{"compound": "Be-doped layered hexagonal ZnO (25% of cation sites, layers held flat)", "system": "on a wurtzite-phase (0001) template at 0% epitaxial strain, single quasirandom Zn₃₆Be₁₂O₄₈ supercell", "method": "DFT-LDA", "remark": "not checked against measurements", "energy difference from the wurtzite film, E − E_film(wurtzite) [meV per formula unit]": 257.2}